First-principles data

formula & space group & system & theory & result & lab value \\
\hline
kotoite (Mg$_3$B$_2$O$_6$) & - & - & DFT-PBEsol & net magnetization 0.0 μB/atom & - \\
InY$_3$Na$_4$O$_8$ & C2, monoclinic & - & DFT-r2SCAN & mass density 4.73 g/cm^3; ΔE vs. competing phases 23 meV/atom; cohesive energy E$_c$ 5.35 eV/atom & - \\
ZnTi$_2$N MAX phase & - & - & DFT-r2SCAN & average volume per atom 13 Å^3/atom & - \\
CaBeSi & P4/nmm & (001) surface & r2SCAN+rVV10 & work function φ 2.3 eV & - \\
F on Si(111) at +1% strain & - & - & DFT-PBEsol & energy of grafting -0.813 eV per site & - \\
SrNiSn3 & I4mm & (100) surface, no spin & DFT-PBE & work function φ 3.8 eV & - \\
In$_2$Ba$_3$O$_5$I$_2$ & I4/mmm, tetragonal & - & DFT-HSE06 & theoretical lowest direct bandgap 2.62 eV & - \\
NiBeF$_6$ & Pbca, orthorhombic & - & r2SCAN+rVV10 & formation energy per atom -2.3 eV/atom & - \\
Ca$_2$SiB$_2$O$_7$ & P-42$_1$m, tetragonal & - & r2SCAN+rVV10 & mass density 3.34 g/cm^3; ΔE vs. competing phases -15 meV/atom; cohesive energy E$_c$ 6.62 eV/atom & - \\
Ga$_{12}$Mg$_{11}$Y$_{10}$O$_{44}$ & P-1, triclinic & - & NEVPT2 & Ni²⁺ ³A_2 → ³T_2 transition energy 0.85 eV; ³T1(F) crystal-field transition energy of divalent nickel 1.45 eV; Ni²⁺ ³T_1(P) band position 3.11 eV & - \\
CaSnI4 & C2/m & - & HSE06+D3 & theoretical lowest direct bandgap 2.83 eV; mass density 4.79 g/cm^3; ΔE vs. competing phases 2 meV/atom & - \\
CaH2P2O7 & C2/c & - & r2SCAN+U, scaled to measurement & r2SCAN+U-derived photon energy of Mn(II) emission 2.19 eV & - \\
body-centered cubic V(110) surface & - & - & DFT-r2SCAN & work function φ 4.9 eV & V (Im-3m): work function 4.12 eV (thermionic) \\
SrN$_2$ & I4/mmm, tetragonal & - & DFT-r2SCAN & mass density 4.15 g/cm^3; ΔE vs. competing phases -185 meV/atom; cohesive energy E$_c$ 4.44 eV/atom; density of states at the Fermi level 0.04 per eV per atom & - \\
chalcopyrite ZnGeP$_2$ & I-42d, tetragonal & - & HSE06+D3 & formation energy per atom -0.3 eV/atom & formation enthalpy -96.7 kJ/mol \\
rocksalt RaSe & Fm-3m, cubic & - & r2SCAN+rVV10 & average volume per atom 39 Å^3/atom & - \\